DFT results

crystal; system; theory; remark; result
Ru (0001), bare; "reaction SiH3(NiPr2) → SiH2(NiPr2)* + H* (SiH3(NiPr2) = (diisopropylamino)silane) at a full inhibitor layer of aniline (bound by aniline → C6H6N* + ½ H2; 1.9 per nm²), 1.57 nm² cell, gas at 10 Pa"; transition-state theory on r²SCAN+rVV10; "not checked against measurements; assumes that the H is carried off; with estimated vibrations"; "lg(r_net / s⁻¹) per site, competing pathways excluded, T = 150 °C 4.3; lg(r_net / s⁻¹) per site, competing pathways excluded, T = 250 °C 4.3; lg(r_net / s⁻¹) per site, competing pathways excluded, T = 350 °C 4.3"
non-crystalline Al2O3; reaction Al-O + NH3 → Al-NH2 + H-O of one molecule with one Al-O bond, at one 1.75 Å bond picked for a low product, with the attacked Al bonded to 4 O, and the leaving O to 2 Al at an angle of 141° to the bond; r²SCAN+rVV10; "a learned potential made the glass; other bonds change too; the molecule splits at another bond first; the attacked bond doesn't fully break"; ZPE(products) − ZPE(free reactant molecule) − ZPE(empty glass) 0.14 eV
cassiterite (SnO2); V_O–Al_Sn, charge +2, spin 1/2, about Cs symmetry, nucleus: Sn with 6 O at 2.02 to 2.26 Å, 2.26 Å from the atom with the most spin; r²SCAN on HSE06 geometries; the isotropic part lacks core polarization; "isotropic ¹¹⁹Sn hyperfine coupling constant A_iso 78.9 MHz; anisotropic part (A∥ − a)/2 of the ¹¹⁹Sn hyperfine interaction 4.37 MHz"
gas-phase reaction Pb(OtBu)2 → Pb(OH)(OtBu) + Me2C=CH2; -; transition-state theory on PBE0-D3(BJ); not checked against measurements; "log10[k∞(200 °C)/s⁻¹] -12.5; log10[k∞(300 °C)/s⁻¹] -7.9; log10[k∞(400 °C)/s⁻¹] -4.6"